Relaxed structures from a DFT study of the reaction Al-O-H* + GaMe3 → Al-O-GaMe2* + CH4 (next cycle's ligand exchange; following O-H* + AlMe3 → O-AlMe2* + CH4 and then O-AlMe2* + H2O → O-AlMe(OH)* + CH4 and then O-AlMe(OH)* + H2O → O-Al(OH)2* + CH4; the grafted Al is bonded to one O and one OH of the surface) on α-cristobalite SiO2(101) with 4.9 single silanols per nm²

They can include metastable forms, forms that only their symmetry keeps from distorting, and reference structures, such as a clean host or a free molecule. Many lattices were held, and may come from another functional. Learned potentials proposed many of the starting structures, and made any amorphous part.

A slab (1 Al, 2 C, 1 Ga, 22 H, 66 O and 32 Si atoms), relaxed in r2SCAN+rVV10 with the first 40 atoms held:
124
Lattice="12.8567 0 0 -2.0524 12.6918 0 0 0 27.5" pbc="T T F"
H 7.08 2.814 6
H 3.353 5.987 6
H -0.375 9.16 6
H 8.755 12.333 6
H 1.73 0.184 6.474
H 10.859 3.357 6.474
H 7.132 6.53 6.474
H 3.405 9.703 6.474
O 5.86 1.102 7.332
O 2.133 4.275 7.332
O 11.262 7.448 7.332
O 7.535 10.621 7.332
Si 6.589 2.542 7.355
Si 2.862 5.715 7.355
Si -0.866 8.888 7.355
Si 8.264 12.061 7.355
Si 2.254 0.294 7.843
O 9.266 0.518 7.774
Si 11.383 3.467 7.843
O 5.539 3.691 7.774
Si 7.656 6.64 7.843
O 1.812 6.864 7.774
Si 3.929 9.813 7.843
O 10.942 10.037 7.774
O 0 2.816 7.898
O 9.129 5.989 7.898
O 5.402 9.162 7.898
O 1.675 12.335 7.898
Si 5.232 0.017 8.345
O 2.383 1.84 8.29
Si 1.505 3.19 8.345
O 11.512 5.013 8.29
Si 10.634 6.363 8.345
O 7.785 8.186 8.29
Si 6.907 9.536 8.345
O 4.058 11.358 8.29
O 7.806 2.577 8.414
O 4.078 5.75 8.414
O 0.351 8.923 8.414
O 9.48 12.096 8.414
Si 1.651 8.062 8.848
Si 9.109 1.722 8.851
O 10.408 2.678 8.867
Si 5.377 4.892 8.855
O 6.679 5.851 8.865
O 2.953 9.02 8.866
Si 10.783 11.236 8.857
O -0.775 12.196 8.865
O 5.223 0.689 9.81
O 1.528 3.836 9.823
O 10.649 7.016 9.82
O 6.901 10.169 9.833
O 1.463 7.434 10.321
O 8.942 1.145 10.356
O 5.195 4.325 10.358
O 10.604 10.653 10.354
Si 4.53 0.468 11.249
O 9.146 5.389 11.227
O 1.724 11.733 11.239
O 0.081 2.187 11.253
Si 0.861 3.608 11.271
Si 9.959 6.79 11.255
O 5.441 8.562 11.326
Si 6.253 9.962 11.29
O 3.535 1.679 11.612
O -0.171 4.814 11.586
O 8.957 8.014 11.584
O 5.25 11.19 11.631
Si 9.436 1.404 11.879
Si 5.657 4.538 11.898
Si 1.918 7.694 11.852
Si -1.758 10.871 11.888
O 3.38 7.064 12.149
O 2.077 9.266 12.134
O -0.292 10.259 12.144
O 10.889 0.786 12.176
O 9.531 2.974 12.222
O 7.13 3.931 12.158
O -1.654 12.442 12.237
O 5.744 0.531 12.331
O 5.78 6.114 12.261
Si 12.452 1.137 12.396
O 2.006 3.648 12.41
Si 8.674 4.335 12.371
O 11.108 6.785 12.393
Si 4.913 7.464 12.399
O 7.424 10.003 12.404
Si 1.267 10.65 12.379
Si -0.412 5.936 12.731
Si 8.746 9.126 12.745
Si 5.016 12.395 12.671
O 8.362 0.638 12.835
Si 3.322 2.777 12.802
O 0.843 6.952 12.804
O 10.029 10.103 12.839
O 4.605 3.773 12.853
O 8.92 5.001 13.838
O 1.637 11.232 13.804
O -0.142 1.791 13.862
O 5.106 8.097 13.911
H 0.775 1.754 14.18
O 2.972 2.094 14.214
H 9.833 4.967 14.161
O -0.757 5.228 14.157
H 6.025 8.116 14.226
O 8.365 8.407 14.157
O 4.593 11.757 14.152
H -0.283 4.42 14.385
H 8.79 7.568 14.37
H 5.119 11.073 14.595
H 3.576 1.474 14.71
Al 2.847 11.495 15.004
H 2.736 6.372 15.102
H 1.57 7.704 15.231
O 4.513 0.391 15.592
C 2.413 7.214 15.72
O 3.482 10.223 15.914
Ga 3.878 8.46 16.039
H 4.954 0.775 16.35
H 6.345 8.892 16.61
H 2.066 6.81 16.675
H 5.975 7.162 16.777
C 5.591 8.172 16.944
H 5.471 8.31 18.022

A slab (1 Al, 2 C, 1 Ga, 22 H, 66 O and 32 Si atoms), relaxed in r2SCAN+rVV10 with the first 40 atoms held:
124
Lattice="12.8567 0 0 -2.0524 12.6918 0 0 0 27.5" pbc="T T F"
H 7.08 2.814 6
H 3.353 5.987 6
H -0.375 9.16 6
H 8.755 12.333 6
H 1.73 0.184 6.474
H 10.859 3.357 6.474
H 7.132 6.53 6.474
H 3.405 9.703 6.474
O 5.86 1.102 7.332
O 2.133 4.275 7.332
O 11.262 7.448 7.332
O 7.535 10.621 7.332
Si 6.589 2.542 7.355
Si 2.862 5.715 7.355
Si -0.866 8.888 7.355
Si 8.264 12.061 7.355
Si 2.254 0.294 7.843
O 9.266 0.518 7.774
Si 11.383 3.467 7.843
O 5.539 3.691 7.774
Si 7.656 6.64 7.843
O 1.812 6.864 7.774
Si 3.929 9.813 7.843
O 10.942 10.037 7.774
O 0 2.816 7.898
O 9.129 5.989 7.898
O 5.402 9.162 7.898
O 1.675 12.335 7.898
Si 5.232 0.017 8.345
O 2.383 1.84 8.29
Si 1.505 3.19 8.345
O 11.512 5.013 8.29
Si 10.634 6.363 8.345
O 7.785 8.186 8.29
Si 6.907 9.536 8.345
O 4.058 11.358 8.29
O 7.806 2.577 8.414
O 4.078 5.75 8.414
O 0.351 8.923 8.414
O 9.48 12.096 8.414
Si 1.65 8.065 8.849
Si 9.106 1.718 8.858
O 10.408 2.674 8.868
Si 5.378 4.893 8.856
O 6.682 5.848 8.865
O 2.955 9.019 8.867
Si 10.78 11.237 8.854
O -0.776 12.194 8.865
O 5.233 0.692 9.811
O 1.522 3.825 9.827
O 10.659 6.996 9.828
O 6.937 10.186 9.822
O 1.452 7.474 10.339
O 10.578 10.649 10.345
O 8.924 1.144 10.366
O 5.185 4.335 10.36
Si 4.539 0.422 11.242
O 5.511 8.473 11.2
O 1.739 11.681 11.158
O 0.07 2.159 11.252
Si 0.861 3.575 11.274
O 9.236 5.308 11.251
Si 10.002 6.737 11.273
Si 6.284 9.893 11.26
O 3.542 1.62 11.641
O -0.159 4.786 11.606
O 8.969 7.931 11.613
O 5.232 11.074 11.619
Si 9.403 1.335 11.905
Si 5.658 4.524 11.9
Si 1.94 7.699 11.865
Si 11.082 10.848 11.874
O 7.137 3.92 12.128
O 3.416 7.09 12.103
O -0.3 10.236 12.086
O 10.874 0.739 12.17
O 2.063 9.262 12.234
O -1.666 12.414 12.247
O 5.747 0.436 12.335
O 9.487 2.892 12.316
O 5.782 6.086 12.31
Si 1.243 10.663 12.342
Si 12.433 1.108 12.394
O 2.016 3.608 12.4
Si 8.68 4.289 12.391
O 11.164 6.776 12.401
Si 4.958 7.47 12.358
O 7.439 9.933 12.389
Si 4.995 12.262 12.674
O 8.345 0.506 12.837
Si 3.329 2.743 12.807
O 4.618 3.731 12.843
Si -0.369 5.912 12.753
O 0.908 6.906 12.83
Si 8.761 9.066 12.754
O 10.036 10.056 12.828
O 1.556 11.37 13.726
O 8.895 4.989 13.85
O 5.155 8.23 13.791
O -0.168 1.771 13.858
O 4.534 11.526 14.118
H 0.747 1.729 14.181
O 2.971 2.099 14.234
H 9.795 4.935 14.203
O -0.706 5.209 14.184
H 6.027 8.136 14.201
O 8.408 8.363 14.179
H 8.774 7.486 14.341
H 4.895 10.643 14.316
H -0.278 4.367 14.377
H -0.027 8.911 14.521
H 3.61 1.512 14.724
Al 2.76 11.542 14.952
H 3.155 6.417 15.298
O 4.647 0.482 15.508
C 0.16 8.791 15.592
H -0.37 7.895 15.924
Ga 2.087 8.628 15.901
O 3.02 10.173 15.914
H -0.254 9.667 16.098
C 3.125 7.011 16.218
H 5.083 0.821 16.289
H 4.149 7.247 16.512
H 2.658 6.392 16.989

A slab (1 Al, 2 C, 1 Ga, 22 H, 66 O and 32 Si atoms), relaxed in r2SCAN+rVV10 with the first 40 atoms held:
124
Lattice="12.8567 0 0 -2.0524 12.6918 0 0 0 27.5" pbc="T T F"
H 7.08 2.814 6
H 3.353 5.987 6
H -0.375 9.16 6
H 8.755 12.333 6
H 1.73 0.184 6.474
H 10.859 3.357 6.474
H 7.132 6.53 6.474
H 3.405 9.703 6.474
O 5.86 1.102 7.332
O 2.133 4.275 7.332
O 11.262 7.448 7.332
O 7.535 10.621 7.332
Si 6.589 2.542 7.355
Si 2.862 5.715 7.355
Si -0.866 8.888 7.355
Si 8.264 12.061 7.355
Si 2.254 0.294 7.843
O 9.266 0.518 7.774
Si 11.383 3.467 7.843
O 5.539 3.691 7.774
Si 7.656 6.64 7.843
O 1.812 6.864 7.774
Si 3.929 9.813 7.843
O 10.942 10.037 7.774
O 0 2.816 7.898
O 9.129 5.989 7.898
O 5.402 9.162 7.898
O 1.675 12.335 7.898
Si 5.232 0.017 8.345
O 2.383 1.84 8.29
Si 1.505 3.19 8.345
O 11.512 5.013 8.29
Si 10.634 6.363 8.345
O 7.785 8.186 8.29
Si 6.907 9.536 8.345
O 4.058 11.358 8.29
O 7.806 2.577 8.414
O 4.078 5.75 8.414
O 0.351 8.923 8.414
O 9.48 12.096 8.414
Si 1.646 8.063 8.84
Si 10.78 11.239 8.849
Si 9.105 1.718 8.857
O 10.408 2.673 8.868
Si 5.377 4.896 8.863
O 6.686 5.844 8.865
O 2.953 9.014 8.869
O -0.775 12.195 8.864
O 5.265 0.687 9.814
O 1.54 3.812 9.837
O 10.642 6.994 9.832
O 6.977 10.155 9.829
O 1.4 7.435 10.308
O 10.577 10.656 10.338
O 8.916 1.14 10.361
O 5.171 4.391 10.387
O 1.718 11.691 11.111
Si 4.563 0.403 11.236
O 5.54 8.442 11.225
O 0.04 2.193 11.256
Si 0.882 3.577 11.289
O 9.251 5.32 11.296
Si 10.007 6.755 11.295
Si 6.319 9.858 11.264
O 3.585 1.612 11.637
O -0.091 4.822 11.632
O 5.269 11.065 11.552
O 8.984 7.953 11.653
Si 1.932 7.692 11.806
Si 9.392 1.333 11.9
Si 5.642 4.57 11.932
Si 11.09 10.876 11.859
O 3.391 7.044 12.012
O 7.119 3.953 12.12
O 2.085 9.263 12.109
O -0.301 10.24 12.064
O 10.866 0.737 12.155
O -1.642 12.447 12.214
O 9.457 2.887 12.314
Si 1.249 10.647 12.277
O 5.745 0.36 12.359
Si 12.42 1.118 12.381
O 2.022 3.548 12.437
Si 8.663 4.294 12.413
O 5.734 6.114 12.42
O 11.191 6.79 12.398
Si 4.897 7.501 12.392
O 7.443 9.907 12.422
Si 5.023 12.212 12.645
O 8.343 0.49 12.83
Si 3.362 2.714 12.811
Si -0.343 5.945 12.77
Si 8.804 9.093 12.802
O 10.045 10.124 12.831
O 4.617 3.733 12.863
O 0.912 6.979 12.852
O 1.605 11.303 13.678
O 5.01 8.344 13.768
O -0.2 1.763 13.857
O 8.814 4.95 13.891
H 5.096 10.489 14.102
O 4.64 11.355 14.053
H 0.699 1.679 14.209
O 3.042 2.021 14.238
H 9.709 5.099 14.222
O -0.638 5.255 14.213
O 8.708 8.455 14.282
H -0.286 4.369 14.36
H 8.109 7.714 14.415
H 4.236 8.615 14.355
H 3.626 1.366 14.654
H 2.979 6.043 14.663
H -0.346 9.098 14.675
Al 2.871 11.097 14.836
O 3.12 9.432 15.231
Ga 1.837 8.14 15.513
C 2.67 6.387 15.655
C 0.027 8.832 15.669
O 2.685 12.48 15.836
H 1.976 5.65 16.064
H -0.65 8.089 16.095
H 3.56 6.434 16.288
H 0.003 9.735 16.284
H 5.305 0.019 16.57

A slab (1 Al, 2 C, 1 Ga, 22 H, 66 O and 32 Si atoms), relaxed in r2SCAN+rVV10 with the first 40 atoms held:
124
Lattice="12.8567 0 0 -2.0524 12.6918 0 0 0 27.5" pbc="T T F"
H 7.08 2.814 6
H 3.353 5.987 6
H -0.375 9.16 6
H 8.755 12.333 6
H 1.73 0.184 6.474
H 10.859 3.357 6.474
H 7.132 6.53 6.474
H 3.405 9.703 6.474
O 5.86 1.102 7.332
O 2.133 4.275 7.332
O 11.262 7.448 7.332
O 7.535 10.621 7.332
Si 6.589 2.542 7.355
Si 2.862 5.715 7.355
Si -0.866 8.888 7.355
Si 8.264 12.061 7.355
Si 2.254 0.294 7.843
O 9.266 0.518 7.774
Si 11.383 3.467 7.843
O 5.539 3.691 7.774
Si 7.656 6.64 7.843
O 1.812 6.864 7.774
Si 3.929 9.813 7.843
O 10.942 10.037 7.774
O 0 2.816 7.898
O 9.129 5.989 7.898
O 5.402 9.162 7.898
O 1.675 12.335 7.898
Si 5.232 0.017 8.345
O 2.383 1.84 8.29
Si 1.505 3.19 8.345
O 11.512 5.013 8.29
Si 10.634 6.363 8.345
O 7.785 8.186 8.29
Si 6.907 9.536 8.345
O 4.058 11.358 8.29
O 7.806 2.577 8.414
O 4.078 5.75 8.414
O 0.351 8.923 8.414
O 9.48 12.096 8.414
Si 5.378 4.89 8.849
Si 9.104 1.718 8.858
O 10.408 2.674 8.865
O 6.677 5.851 8.866
Si 1.653 8.064 8.853
O 2.955 9.021 8.866
Si 10.783 11.239 8.858
O -0.775 12.198 8.864
O 5.244 0.697 9.798
O 1.523 3.84 9.822
O 10.654 7.011 9.822
O 6.885 10.182 9.826
O 5.189 4.285 10.336
O 1.476 7.468 10.346
O 8.914 1.156 10.363
O 10.619 10.675 10.368
Si 4.559 0.489 11.236
O 0.024 2.224 11.246
O 9.136 5.405 11.24
O 1.705 11.774 11.235
Si 0.829 3.63 11.258
Si 9.955 6.804 11.255
O 5.417 8.614 11.337
Si 6.225 10.023 11.289
O 3.533 1.705 11.536
O -0.171 4.86 11.57
O 8.962 8.039 11.563
O 5.236 11.251 11.617
Si 9.364 1.402 11.903
Si 5.642 4.542 11.869
Si 1.912 7.74 11.884
Si 11.073 10.916 11.91
O 10.833 0.793 12.178
O 9.499 2.98 12.232
O 7.107 3.946 12.173
O 5.762 6.125 12.155
O 3.374 7.126 12.209
O 2.043 9.318 12.172
O -0.309 10.344 12.217
O 5.732 0.57 12.337
O -1.7 12.492 12.259
Si 12.38 1.177 12.388
O 1.976 3.652 12.404
Si 8.654 4.346 12.378
O 11.102 6.81 12.398
Si 4.932 7.483 12.387
O 7.42 10.035 12.38
Si 1.255 10.718 12.393
Si 3.309 2.788 12.719
Si -0.415 5.964 12.734
Si 8.726 9.149 12.724
O 4.568 3.802 12.83
O 0.835 6.987 12.833
O 10.012 10.124 12.848
Si 4.967 12.367 12.781
O 8.306 0.66 12.872
O -0.227 1.866 13.848
O 8.897 5.025 13.843
O 1.685 11.339 13.813
O 5.201 8.007 13.918
O 2.992 2.016 14.122
O -0.744 5.217 14.146
O 8.339 8.394 14.12
H 3.328 1.115 14.211
H 0.687 1.827 14.166
H 9.811 4.996 14.162
H 6.127 8.186 14.151
O 4.588 11.674 14.171
H -0.391 4.327 14.268
H 8.72 7.521 14.271
Al 3.104 11.025 14.769
H 3.954 8.758 14.854
O 3.226 9.305 15.213
O 2.773 11.449 16.479
H 0.404 9.499 16.648
H 3.294 12.11 16.94
H 0.91 7.897 17.21
Ga 2.869 9.505 17.151
C 1.019 8.971 17.382
H 5.329 9.921 17.641
C 4.542 9.343 18.133
H 4.864 8.299 18.176
H 0.643 9.198 18.382
H 4.438 9.699 19.16
